HSE06 run on cubic Ga4Bi3Sb (space group P-43m) (remark: doubtful: it includes the strain energy of another functional's geometry) finished: energy relative to the composition-weighted average of GaSb and GaBi in their F-43m forms = 5.242 meV atom⁻¹
rVV10 run on monoclinic Nb2Mo3S7Se3 (space group Cm) finished: volume per atom = 19.8 Å3/atom
r²SCAN+D3(BJ) run on monoclinic ZrTi2Sn2S10 (space group C2/m), 2D sheet, thickness of 2 layers finished: hole conductivity effective mass (directional harmonic mean) = 0.384 m₀
r2SCAN run on RuAgO4 (space group C2/c), Co substituting for Ru, 1 in 4 finished: lattice constant a = 7.202 angstrom, length of lattice vector b = 11.56 angstrom, length of lattice vector c = 5.086 angstrom, average nearest-neighbor distance at the 4-coordinate dopant site = 1.674 angstrom, relative change in volume per atom = -3.396 %